LaScAl4 in R-3m / r²SCAN / mean Bader charge (La): 1.03 e / mean Bader charge (Sc): 1.36 e / mean Bader charge (Al): -0.60 e
BPaSi in P-6m2 / r²SCAN / electrons per atom (filled shells, Pa 6d): 2.9 / band centre from the Fermi level (filled shells, Pa 6d): -3.59 eV / electrons per atom (filled shells, Pa 5f): 1.7 / band centre from the Fermi level (filled shells, Pa 5f): -1.23 eV / electrons per atom (filled shells, Si 3p): 2.3 / band centre from the Fermi level (filled shells, Si 3p): -4.53 eV
Y5AuGa2 in I4/mcm / r²SCAN / states at Fermi level with spin-orbit coupling: 0.69 per eV per atom
Ba2Ga3Rh in P63/mmc / r²SCAN / electrons per atom (filled shells, Ba 5p): 5.9 / band centre from the Fermi level (filled shells, Ba 5p): -13.84 eV / electrons per atom (filled shells, Rh 4d): 8.5 / band centre from the Fermi level (filled shells, Rh 4d): -2.09 eV / electrons per atom (filled shells, Ga 4s): 1.3 / band centre from the Fermi level (filled shells, Ga 4s): -5.87 eV
InRhTi2 in P4/mmm / r²SCAN / log moment slope with log volume: 1.43 / hydrostatic bulk modulus: 130 GPa
Na4Se4Sn in P-421c / r2SCAN+rVV10 / calculated least direct gap with spin-orbit coupling: 1.95 eV
Co2SiSr in P63/mmc / r²SCAN / mean Bader charge (Sr): 1.34 e / mean Bader charge (Co): -0.40 e / mean Bader charge (Si): -0.54 e
MgO8V3 in Cm / r2SCAN+U / hole mass (along b): 2.3 m_e / hole mass (along a): 22 m_e